Computed values

crystal & symmetry & system & functional & result \\
\hline
monoclinic FeMn$_2$NiPd$_7$Pt & Cm, No. 8 & - & PBEsol+DMFT & largest long-lived d-shell local moment in the paramagnetic state 4.056 μ_B; maximum instantaneous local moment of a d shell 4.140 μ_B \\
Zr4Pd3PtGe4 & Pm & - & PBEsol & DOS within ~0.4 eV of E$_F$ 0.306 states/eV per atom; ΔE$_{mix}$ vs. Pnma ZrPtGe and Pnma ZrPdGe -2.633 meV atom⁻¹ \\
Ti2TaMoC3 & P-1 & - & r²SCAN & mean interatomic distance between molybdenum and its 5 nearest neighbouring atoms 2.173 Å \\
cubic C$_6$Cr$_{23}$ & Fm$\bar{3}$m, No. 225 & Pb$_{\mathrm{Cr}}$ defect (4-fold site), 1 in every 23 substituted & PBEsol & DOS within ~0.4 eV of E$_F$ 0.897 states/eV per atom \\
orthorhombic MoPt$_2$Si$_3$ & Pmc2$_1$, No. 26 & Mn$_{\mathrm{Pt}}$ defect (5-fold site), x_Mn = 12.5% & HSE06 & DOS within ~0.4 eV of E$_F$ 0.177 states/eV per atom; spin polarization around the Fermi energy -14.57 %; M$_{tot}$ per cell 3.471 μ_B; maximum atom-resolved spin moment 3.671 μ_B \\
Hf3TaSe8 & - & neutral Se vacancy (site 1 of 4) in a sheet, 36-atom cell, from the pure elements & PET-MAD-S 1.6 (machine-learned potential) & ΔE$_f$ 3.12 eV \\
monoclinic SeTe$_3$W$_2$ & P2$_1$/m, No. 11 & sheet, 1-layer slab & HSE06 & calculated direct gap E$_g$,dir 1.574 eV \\
tetragonal Al$_3$Cu$_2$Ru & P4/mmm, No. 123 & - & r²SCAN & a 3.011 Å; lattice parameter c 8.660 Å \\